Calculated properties

RPBE run on W diffusion along the Σ11 symmetric tilt grain boundary of fcc Ir with boundary plane (113) and tilt axis [1-10] (remark: the same calculation in r2SCAN missed its lab check) finished: E_m of the substitutional W–Ir vacancy pair along [1-10] = 1.38 eV, E_m of the substitutional W–Ir vacancy pair along [33-2] = 2.67 eV